Simulation summary

BaLaCuTiO6 (P4/mmm), (102) surface by r2SCAN => E_surf 1.26 J/m²
Ga4ZnCu11 (Cmm2) by r2SCAN => magnetic moment per atom 0.00 Bohr magnetons per atom
Al5Ni2Ge (101) surface (P21/m), non-spin-polarized by r2SCAN => E_surf 1.16 J/m²
SnGaZnSb3 (015) surface (Imm2) by r2SCAN+rVV10 => E_surf 0.64 J/m²